Ti2Ni2In intermetallic (#127); r2SCAN; shear modulus: 73 GPa; Young's modulus: 188 GPa
La3SbO3 (#15); r2SCAN; shear modulus: 26 GPa; Young's modulus: 67 GPa
gold gallium oxide AuGaO2 (#194); r2SCAN; shear modulus: 60 GPa; Young's modulus: 162 GPa
ordered ZnGa0.5Al0.5 (#166); r²SCAN+rVV10; shear modulus: 22 GPa; Young's modulus: 61 GPa
scandium oxide Sc3O4 (#63); PBEsol; shear modulus: 100 GPa; Young's modulus: 255 GPa
Mn7Co intermetallic (#229); r2SCAN; shear modulus: 58 GPa; Young's modulus: 143 GPa
MgAlTi6N8 (Fm-3m); r2SCAN; shear modulus: 208 GPa; Young's modulus: 499 GPa
scandium vanadium molybdenum carbide Sc2VMoC4 (#166); r2SCAN; shear modulus: 161 GPa; Young's modulus: 391 GPa